With PBE+U, we obtain for Li2Eu2Hg (space group P4/mbm) a net spin moment of 0.00 Bohr magnetons per atom.